Computed values

According to PET-MAD-S 1.6 (machine-learned potential), In2PBi in R3m has an average volume per atom of 31.6 Å3/atom.
According to SevenNet-0 (machine-learned potential), HfSi₃C₄ in P3m1, No. 156 has a minimum optical phonon frequency ω_min at the Γ point (imaginary modes negative) of 77.56 1/cm.
At the PBE+D3(BJ) level, In₄TeSeS₂ in Pm, No. 6 shows a hole effective mass (harmonic mean over directions) of 0.374 mₑ.
According to r2SCAN meta-GGA, HgZn₂STe₂ in P3m1, No. 156 has a modulus of rigidity (Hill average) of 19.30 GPa, a polycrystalline Young's modulus (Hill) of 51.26 GPa, an elastic stiffness c11 of 73.62 GPa, an elastic stiffness c12 of 35.23 GPa, an elastic stiffness c13 of 32.96 GPa and an elastic stiffness c33 of 101.7 GPa.
According to GGA-PBE, HfZrTiN3 in P3m1 (+2.4% uniaxial strain along [11-20]) has an average DOS within approximately ±0.2 eV of the Fermi level of 0.348 states/eV per atom.
According to rigid-ion Morse (force field), rutile stannic oxide ((001) in-plane biaxial strain of -1%) has a ΔE vs. the undeformed cell of 3.115 meV per atom and an avg. in-plane stress (+ = tension) of -4.223 GPa.
At the r2SCAN meta-GGA level, CaCl2-type platinum(IV) oxide ((001) in-plane biaxial strain of +2.4%) shows a minimum optical phonon frequency ω_min at the Γ point (imaginary modes negative) of 169.5 1/cm.
According to SevenNet-l3i5 (machine-learned potential), β-lithium aluminide ((001) in-plane biaxial strain of +0.75%) has a ΔE vs. the undeformed cell of 0.308 meV per atom and an avg. in-plane stress (+ = tension) of 0.412 GPa.
At the SevenNet-l3i5 (machine-learned potential) level, KLaHf₂Se₆ in P4/mmm, No. 123 shows an elastic stiffness c44 of 13.62 GPa.
At the LAK level, a two-dimensional crystal of Ga₅SbSe₉ (remark: doubtful: it includes the strain energy of another functional's geometry) shows an enthalpy of formation of -0.47 eV per atom.
According to HSE06@PBE, a two-dimensional crystal of Ga₄TeSeS₂ (remark: doubtful) has an IP of 5.74 eV.
At the GGA-PBEsol level, L12 Pt3In in Pm-3m (+0.8% biaxial strain in the (111) plane) shows an a of 4.004 Å, a volumetric mass density of 18.11 g/cm3, a mean nearest-neighbour distance of 2.817 Å, a shortest In nearest-neighbour distance of 2.817 Å, a maximum distance from In to its first-shell neighbors of 2.846 Å and a relative change in the (111) interplanar spacing of -0.746 %. Experiment gives unstrained Pt3In (Cu3Au type, Pm-3m) a = 3.99 Å. Experiment gives unstrained Pt3In (yixunite, Pm-3m) a density of 18.33 g/cm³ (given as specific gravity).